Computed values

4H-Ge, +1% isotropic strain within the (0001) plane
functional: PW91
lowest q = 0 optical phonon frequency ν_opt (minus sign if imaginary): 46.37 1/cm

LuScTa2O8 (No. 3)
functional: PBEsol
lowest q = 0 optical phonon frequency ν_opt (minus sign if imaginary): 97.56 1/cm

HgTe (No. 216), uniaxial strain ε = -1.6% along [110]
functional: LDA
lowest q = 0 optical phonon frequency ν_opt (minus sign if imaginary): 118.9 1/cm

ZrNbN2 (No. 187), -3% isotropic strain within the (0001) plane
functional: PBE
lowest q = 0 optical phonon frequency ν_opt (minus sign if imaginary): 170.7 1/cm

InGa5Al2P8 (No. 8)
functional: PET-MAD-S 1.6 (machine-learned potential)
lowest q = 0 optical phonon frequency ν_opt (minus sign if imaginary): 57.10 1/cm

HInO2 (Pmn21)
functional: r²SCAN
lowest q = 0 optical phonon frequency ν_opt (minus sign if imaginary): 105.7 1/cm
relative permittivity ε_r (electronic contribution, averaged over directions): 3.849
orientationally averaged refractive index in the long-wavelength limit: 1.962

HfZr2S6 (No. 71)
functional: MACE-MPA-0 (machine-learned potential)
lowest q = 0 optical phonon frequency ν_opt (minus sign if imaginary): 11.37 1/cm

Bi2O2Se (No. 139)
functional: SevenNet-0 (machine-learned potential)
lowest q = 0 optical phonon frequency ν_opt (minus sign if imaginary): 22.30 1/cm

LiAlCo4Se8 (No. 216)
functional: r²SCAN
lowest q = 0 optical phonon frequency ν_opt (minus sign if imaginary): 107.7 1/cm

CdZnS2 (No. 115)
functional: r²SCAN
lowest q = 0 optical phonon frequency ν_opt (minus sign if imaginary): 70.06 1/cm

Al3GaN4 (No. 221), at 12 GPa
functional: PBEsol
lowest q = 0 optical phonon frequency ν_opt (minus sign if imaginary): 238.7 1/cm

MgSnO3 (No. 160), biaxially strained by +2% in the (0001) plane, cell otherwise fixed
functional: rev-vdW-DF2
lowest q = 0 optical phonon frequency ν_opt (minus sign if imaginary): 37.57 1/cm

PbCdSeTe (No. 160), uniaxial strain ε = -0.8% along [0001]
functional: PET-OMat-S (machine-learned potential)
lowest q = 0 optical phonon frequency ν_opt (minus sign if imaginary): 45.30 1/cm

CdZnSSe (No. 26), uniaxial strain ε = -1.2% along [010]
functional: PBEsol
lowest q = 0 optical phonon frequency ν_opt (minus sign if imaginary): 35.72 1/cm

WS2, atomically thin sheet
functional: PBE
lowest q = 0 optical phonon frequency ν_opt (minus sign if imaginary): 288.4 1/cm

LuSc2N3 (No. 71), uniaxially strained by +2.4% along [001], zero transverse strain
functional: PBE
lowest q = 0 optical phonon frequency ν_opt (minus sign if imaginary): 147.1 1/cm